| Crystal | Symmetry | System | Method | Remark | Result |
|---|---|---|---|---|---|
| N2 on the bare CoSi2(111) surface, terminated by a complete Si-Co-Si trilayer | - | coverage 0.91 per nm², intact | r2SCAN+rVV10 | - | adsorbate net charge from Bader analysis -0.26 e; adsorption-induced work function change -0.03 eV |
| a-InGaZnO4 at a low density of 4.75 g/cm³ | - | O atom (neighbours Ga at 1.86 Å (which has 4 O), Ga at 1.86 Å (3 O), In at 2.11 Å (5 O); 2.97 Å from the defect) at interstitial H (charge -1; as H on metal; nearest metals Ga at 1.5 Å and In at 3.3 Å) | LAK ΔSCF on r2SCAN geometries | not checked against measurements; a learned potential made the glass; usually not the lowest form at this charge; without the cell's charged background, about 0.2 eV higher per unit of positive charge | O 1s binding energy relative to the average for oxygen in the defect-free film 0.15 eV |
| amorphous In-Ga oxide (In:Ga = 2:1) | - | O atom (bonded to 4 In; 2.89 Å from the defect) at interstitial H (charge -1; as a hydroxyl; nearest metals Ga at 2.4 Å, In at 2.6 Å, In at 2.6 Å, Ga at 2.8 Å and In at 2.9 Å) | LAK on r2SCAN geometries | such values missed their lab check; a learned potential made the glass; metals trap two of the electrons, and in HSE06 such forms are almost never as stable as charge +1 | ¹⁷O quadrupolar coupling constant C_Q -2.14 MHz |
| monoclinic Ga2O3 | - | yttrium substituting for gallium, octahedral Ga site, neutral | PBEsol (partly with r2SCAN force constants) + T-matrix | not checked against measurements | phonon-scattering resonance frequency f_res 2.2 THz |
| H-passivated Si(100)-2×1 surface made up of H–Si–Si–H dimers | - | band of the C-C stretch of CH bonded to two C and Ru (mixed with the skeletal bend at Ru bonded to five C and three Si; the lower in wavenumber of 2 such; one mode per cell) at the reacting site after the step Si-H* + RuCp2 → Si-Ru(C5H5)* + CpH, 1.2 nm² cell | rev-vdW-DF2 | the product may have lower forms | harmonic frequency 1096 cm-1 |
| amorphous Ga-Zn-O with Ga:Zn = 1:1 | - | O atom (neighbours Ga at 1.89 Å (which has 4 O), Ga at 1.90 Å (5 O), Ga at 1.99 Å (4 O); 3.97 Å from the defect) at an O vacancy holding one H (charge +1; as H on metal; the missing O was bonded to 2 Ga and 1 Zn; nearest metals Zn at 1.9 Å, Ga at 2.1 Å, Ga at 2.2 Å, Ga at 3.2 Å and Zn at 3.2 Å) | LAK on r2SCAN geometries | such values missed their lab check; a learned potential made the glass | ¹⁷O quadrupolar coupling constant C_Q 4.47 MHz; asymmetry parameter η of the electric field gradient tensor 0.40 |
| alpha-quartz SiO2 | - | arsenic-fluorine pair (As_{Si}–F_{i}), charge +1, spin 1/2, about C1 symmetry, nucleus: O with 2 Si at 1.59 to 1.61 Å, 4.11 Å from the atom with the most spin | PBEsol on HSE06 geometries | - | ¹⁷O isotropic hyperfine coupling constant -8.02 MHz; b(¹⁷O) in A∥ = a + 2b -3.77 MHz; ¹⁷O quadrupole coupling constant -4.80 MHz; ∫(ρ↑ − ρ↓) dV over the atom's Voronoi cell 0.022 electrons |
| reaction CoCp(CO)2(g) + 2 Al(C2H5)3(g) → CoAl(s) + Al(C2H5)2Cp(g) + 2 C2H4(g) + 2 C2H6(g) + 2 CO(g) | - | - | optB88-vdW//rev-vdW-DF2 | this method missed its lab check, putting depositions too far uphill | reaction energy (electronic) 0.55 eV; Gibbs reaction energy at 200 °C, all gases at 1 bar each -2.04 eV; Gibbs reaction energy at 300 °C, all gases at 1 bar each -2.54 eV; Gibbs reaction energy at 400 °C, all gases at 1 bar each -3.02 eV |
| tantalum nitride Ta2N | P-3m1, trigonal | randomly distributed W_Ta substitutional defects, 3.0 per 100 lattice sites, or 5% of the Ta sites, atoms at rest, averaged over directions | PBEsol + Kubo-Greenwood | not checked against measurements; the extrapolation to zero broadening is over 20% unsure | ρ0 8.2 μΩ cm; residual resistivity per unit defect concentration 2.7 μΩ cm per % of sites |
| P42/nmc tetragonal Hf0.75Zr0.25O2, Sr on 3.12% of cation sites, compensating O vacancies on 1.56% of O sites | - | stress-free, one quasi-random Hf23Zr8SrO63 cell | r2SCAN+rVV10 | the tetragonal cell is distorted, and is tetragonal only on average | average Bader charge of Sr 1.60 e; average Bader charge of Hf 2.73 e; average Bader charge of Zr 2.69 e; average Bader charge of O -1.36 e |
| single Co atom on suspended single-layer 1H-WSe2 with one V_Se in the top face | - | at the transition state for passing through | r2SCAN+rVV10 | - | h above the central plane of the sheet -1.80 Å; atoms-in-molecules (AIM) charge on Co 0.26 e; Hirshfeld magnetic moment of Co 1.15 Bohr magnetons; total spin moment of the cell 1 Bohr magnetons; shortest Co–Se distance d_min 2.15 Å; shortest Co–W distance d_min 2.21 Å |
| interstitial H in amorphous In-Zn oxide (In:Zn = 1:1) | - | 162-atom sample no. 4, Fermi level at the conduction band minimum, against ½H2 | DD-PBE0 | a learned potential made the glass; not checked against measurements; corrected for the glass's own relaxation | E_form (q = +1, most stable site) -1.24 eV |